{"formula": "CuAu-I ordered InGaAs2", "sg": "P-4m2", "case": "(112) surface, ending in As over InGa, from the bulk band edges", "xc": "HSE", "electron affinity χ [eV]": 4.45}
{"formula": "C4H5CdN2O4P (100) surface", "sg": "P2_1/c", "case": "top layer H (out of CHN), then CN (out of CHN) and C2H2, from the bulk band edges", "xc": "HSE", "electron affinity χ [eV]": 2.71}
{"formula": "Mn3Na2Cl8 (0001) surface", "sg": "R-3m", "case": "top layer Na, then 4 Cl, from the bulk band edges", "xc": "r²SCAN+U", "electron affinity χ [eV]": 1.33}
{"formula": "rubidium metavanadate (120) surface", "sg": "Pbcm", "case": "top layer 2 O, then O, from the bulk band edges", "xc": "r²SCAN", "electron affinity χ [eV]": 4.05}